DFT results

formula	case	functional	remark	segregation energy from an interstitial site in bulk MoSi2 (negative if bound) (most stable site) [eV]
interstitial B at the coincidence interface of tetragonal MoSi2(110) with N-terminated wurtzite AlN(000-1)	one impurity atom per 0.71 nm², near-coincidence match of 4:9 surface cells, in-plane rotation 0.1°, misfit accommodated by straining AlN -2.8% and -3.1%	DFT-PBEsol	not checked against measurements; an idealized interface, with no sites tried inside the AlN	-2.29